[DFT-r2SCAN] InGaZnO₄ in a low-density amorphous state at 5.53 g/cm³, Zn atom (with a share of the trapped electrons; neighbours O at 1.97, 1.98 and 2.10 Å; nearest metal Ga at 2.34 Å; 3.58 Å from the defect) at interstitial H (charge -1; as a hydroxyl; nearest metals In at 2.5 Å, Ga at 2.6 Å, In at 2.8 Å, In at 2.8 Å and Zn at 2.9 Å) (remark: such values missed their lab check; a learned potential made the glass; it may ionize in a larger cell; metals trap two of the electrons, and in HSE06 such forms are almost never as stable as charge +1): C_Q (e²qQ/h) of ⁶⁷Zn = 20.1 MHz, η_Q = 0.62